DFT results

β-ZrF4(100) slab with one ZrF4 unit added, ligand transfer F* + Hhfac → hfac* + HF, which hands hfac to the added Zr atom (originally bonded to 6 F), lateral cell area of 1.54 nm² | r2SCAN+rVV10 (remark: the saddle may be that of another motion) | Bader charge of the reacting Zr atom at the transition state 2.85 e | Bader charge of the reacting F atom at the transition state -0.73 e | Bader charge of the reacting H atom at the transition state 0.77 e
hydroxylated m-ZrO2(-111) slab carrying 4.5 bridging OH per nm², reaction RuCpEt(CO)2 → Ru(C5H5)(CO)2* + Et* (RuCpEt(CO)2 = dicarbonyl(cyclopentadienyl)(ethyl)ruthenium), lateral cell area: 1.33 nm² | r2SCAN+rVV10 (remark: the saddle covers only part of the step) | Bader charge of the reacting Zr atom at the transition state 2.63 e | Bader charge of the reacting O atom at the transition state -1.24 e | Bader charge of the reacting Ru atom at the transition state 0.89 e | Bader charge of the reacting C atom at the transition state -0.24 e